{"compound": "AbBcBbA BcCaCcB → AbBcBbA CaAbAaC interlayer slide in parallel bilayer MoSi2N4", "system": "P⊥ = 4 GPa, sites bottom → top, anions uppercase", "method": "r2SCAN+rVV10", "remark": "not checked against measurements", "2D elastic coefficient C11 for an individual layer [N/m]": 579.1, "2D elastic coefficient C12 for an individual layer [N/m]": 167.3}